Computed values

MgO₃V [P1̄] (temperature: 600) was studied in r2SCAN+U (remark: without scattering by spins), where its lattice thermal conductivity in its best direction at 600 K by the Boltzmann equation in r2SCAN+U equals 6.23 W/(m K), its mean lattice thermal conductivity with one isotope of each element at 600 K by the Boltzmann equation in r2SCAN+U equals 5.63 W/(m K), its lattice thermal conductivity along a at 600 K by the Boltzmann equation in r2SCAN+U equals 5.48 W/(m K), its lattice thermal conductivity along b at 600 K by the Boltzmann equation in r2SCAN+U equals 5.46 W/(m K) and its lattice thermal conductivity along c at 600 K by the Boltzmann equation in r2SCAN+U equals 5.45 W/(m K).
Within r2SCAN+U, Cr₃LaO₆ [C2/m] (temperature: 600) (remark: without scattering by spins) is found to have a lattice thermal conductivity in its best direction at 600 K by the Boltzmann equation in r2SCAN+U of 11.74 W/(m K), a mean lattice thermal conductivity with one isotope of each element at 600 K by the Boltzmann equation in r2SCAN+U of 8.87 W/(m K), a lattice thermal conductivity along a at 600 K by the Boltzmann equation in r2SCAN+U of 11.74 W/(m K), a lattice thermal conductivity along b at 600 K by the Boltzmann equation in r2SCAN+U of 8.90 W/(m K) and a lattice thermal conductivity along c at 600 K by the Boltzmann equation in r2SCAN+U of 6.17 W/(m K).